* KB6 (space group Pm-3m), r2SCAN structure: HSE06 + Boltzmann transport with a constant mean free path (remark: not checked against measurements) transverse orbital magnetoresistance Δρ/ρ (averaged over three axes, with field times mean free path at 100 T nm) 0.24 %, transverse orbital magnetoresistance Δρ/ρ (averaged over three axes, with field times mean free path at 1000 T nm) 13 %, longitudinal orbital magnetoresistance Δρ/ρ (averaged over three axes, with field times mean free path at 100 T nm) 0.12 %, longitudinal orbital magnetoresistance Δρ/ρ (averaged over three axes, with field times mean free path at 1000 T nm) 2.9 %